{"formula": "Al2Ga2InN5", "sg": "R3m", "case": "-2% equibiaxial strain in (0001)", "xc": "DFT (LDA)", "V/N [Å3/atom]": 9.1}